Compound & Space group & Case & Functional & Remark & Result \\
\hline
bare (111) face of copper & - & HfCl4 adsorbed on a full inhibitor layer of ethanethiol (bound by EtSH → C2H5S* + ½ H2; 6.1 per nm²), 1.48 nm² cell & transition-state theory on optB88-vdW//r2SCAN+rVV10 & not checked against measurements; with estimated vibrations & log10 of the first-order rate constant for molecular desorption in s⁻¹ at 150 °C 12.9 \\
Si$_{28}$B$_{24}$N$_{54}$C$_8$H$_{10}$ model of amorphous SiBCN with 8 at.% hydrogen & - & reaction Si-N + H2 → Si-H + H-N of one molecule with one Si-N bond, at one 1.86 Å bond picked for a low transition state, with the attacked Si bonded to 3 N and 1 C, and the leaving N to 3 Si at angles of 107° and 119° to the bond, before the molecule comes & r2SCAN+rVV10 & the glass is a bond-switching model & QTAIM charge of the attacked Si center 2.89 e; Bader charge of the leaving nitrogen -2.25 e \\
NiSi & Pnma & free-standing 0.67 nm thick (010) film, 4 atomic layers, with 3.5 H atoms/nm² adsorbed in an ordered layer on the top face & PBEsol on rescaled r2SCAN geometries & not checked against measurements & [E(slab + n H) − E(slab) − (n/2) E(H$_2$)]/n without ZPE -0.46 eV \\
tetragonal (P42/nmc) ZrO2 with Y on 6.25% of the cation sites and compensating vacancies on 1.56% of the O sites & - & clamped to the polar phase's (001) plane at +2% biaxial strain, in its own lowest orientation, one quasi-random Zr30Y2O63 cell & DFT-LDA & the same calculation in r2SCAN+rVV10 missed its lab check; the tetragonal cell is distorted, and is tetragonal only on average & energy relative to the polar o-phase (Pca2_1) film 12.6 meV per formula unit \\
an extra Sc atom in hydrogenated amorphous silicon carbonitride (SiCN:H) with 39% H & - & charge +1, mean over cells' lowest sites & r2SCAN meta-GGA & this method missed its lab check; the glass is a bond-switching model & shortest Sc–X distance (X = any atom) 1.98 angstrom \\
quartz (silicon dioxide) & No. 154 & hydrogen in an interstitial position complexed with magnesium replacing silicon, charge 0, spin 1/2, about C1 symmetry, nucleus: Si with 4 O at 1.61 Å, 1.61 Å from the atom with the most spin & DD-PBE0 on HSE06 geometries & the isotropic part lacks core polarization & Si-29 contact hyperfine constant 23.2 MHz; anisotropic part b of the silicon-29 hyperfine interaction (where A∥ = a + 2b) 0.52 MHz \\
W_Ti in TiSi$_2$(111) (C54 phase, Si-terminated, site depth 4.7 Å) & - & axes a < b < c & rev-vdW-DF2 & the clean surface is partly reconstructed & W height above the topmost atoms of the clean surface -4.71 angstrom; W displacement from the ideal lattice site 0.02 angstrom; W–Si NN distance 2.55 angstrom; partial charge on W from Bader analysis 0.08 e; maximum host-atom displacement 0.05 angstrom \\
amorphous InGaZnO$_4$ & - & nearest metal to an H on metal at an O vacancy holding one H (charge +1) & LAK on r2SCAN geometries & such values missed their lab check; a learned potential made the glass; some sites aren't minima in HSE06; some sites include a lasting rearrangement of the glass & mean abs(C_Q) of ⁶⁷Zn for 17 sites with Zn as that atom 21.8 MHz; minimum magnitude of the ⁶⁷Zn quadrupolar coupling constant C_Q over 17 sites where that atom is Zn 8.1 MHz; ⁶⁷Zn NMR quadrupolar coupling magnitude abs(C_Q), highest of 17 Zn sites 54.3 MHz; standard deviation (1σ) of the magnitude of the ⁶⁷Zn quadrupolar coupling constant C_Q over 17 Zn sites 9.9 MHz; size of the quadrupole coupling C_Q of ⁶⁷Zn (mean over the 12 sites where it's bonded to 3 O and 1 H) 21.0 MHz; size of the quadrupole coupling C_Q of ⁶⁷Zn (mean over the 4 sites where it's bonded to 4 O and 1 H) 16.2 MHz \\
amorphous In-Ga-O with In:Ga = 1:1 & - & In atom (with a share of the trapped electrons; neighbours O at 2.10, 2.17, 2.40 and 2.64 Å; nearest metal In at 3.02 Å; 4.35 Å from the defect) at interstitial H (charge -1; as a hydroxyl; nearest metals Ga at 2.4 Å, Ga at 2.4 Å, Ga at 2.6 Å, In at 2.9 Å and In at 3.1 Å) & HSE06 on r2SCAN geometries & such values missed their lab check, which had only other elements; a learned potential made the glass; it may ionize in a larger cell; metals trap two of the electrons, and in HSE06 such forms are almost never as stable as charge +1; includes a lasting rearrangement of the glass & ¹¹⁵In quadrupolar coupling constant C_Q 297 MHz; electric field gradient asymmetry parameter 0.48 \\
surface reaction CHCHCHCHCCHO* + O* ⟶ CCHCHCHCCHO* + OH* on the Ir(211) slab & - & - & rev-vdW-DF2 & this method missed its lab check; a much lower path may exist & activation energy relative to the separately adsorbed reactants 2.43 eV \\
SiH$_3$* dissociation to SiH$_2$* + H* on Si-terminated RhSi(011), a MnP-type structure indexed with b < a < c & - & - & rev-vdW-DF2 & this method missed its lab check & activation barrier relative to the adsorbed reactant 0.20 eV \\
gaseous Mo(MeCp)(CO)(NO)⁻ & - & doublet, anion of: carbonyl(methylcyclopentadienyl)(nitrosyl)molybdenum & ωB97X-D3(BJ) & - & vibrational zero-point energy 3.468 eV \\
Co substituting for Si at the coincidence interface of B20 CoSi(001) with TiN(001) & - & one antisite atom per 0.77 nm², matched at 4:9 surface cells, rotated by 0°, TiN strained by -2.4% and -2.4% & r2SCAN meta-GGA & this method missed its lab check; an idealized interface, with no sites tried inside the TiN; the host has moments that may be an artifact; the interface was relaxed in a higher electronic state; may not be fully relaxed & per-antisite change in the ideal work of separation (Rice–Wang), TiN fracture surface, negative if embrittling 4.17 eV; ΔW$_{sep}$, antisite on the TiN fracture surface, per unit area 0.87 J/m^2 \\
gas-phase reaction Al(CH3CH(CH3)O)(N(CH3)2)2 → Al(N(CH3)2)2 + CH3CH(CH3)O & - & - & a collision-limit estimate on PBE0-D3(BJ) with Lindemann falloff & not checked against measurements & log10(k$_{max}$ / s⁻¹) at 300 °C in 100 Pa N$_2$, with k$_{max}$ an upper bound on the rate constant -21.8 \\
bare monoclinic WO3(001) & - & ordered monolayer of the phosphonic acid C12H11O3P (R-PO(OH)2 → RPO3H* + H*, R = biphenyl-4-yl, H* on a surface anion), 1.84 molecules per nm², 1 per cell & rev-vdW-DF2 & this kind of calculation missed its lab check; such changes were mostly too negative; protons moved, so the layer isn't quite the equation's product & coating-induced vacuum level shift without band bending -1.09 eV \\
atomic H adsorbed on bare RuAl(110) & - & coverage 1.00 per nm² & r2SCAN+rVV10 & - & Bader charge on the adsorbate (net, positive for electron loss) -0.40 e; ΔWF on adsorption 0.00 eV; adsorbate magnetic moment, Hirshfeld spin analysis, magnitude 0.00 Bohr magnetons \\